Formula & Symmetry & Case & Functional & Remark & Formation energy at the VBM for charge state -3 [eV] \\
\hline
rhombohedral BaTiO3 & R3m & vanadium (V, which isn't a vacancy) on Ti's site, with the pure elements as reservoirs & HSE06 hybrid DFT & a hybrid suits this metal reservoir poorly; not checked against measurements & 11.46 \\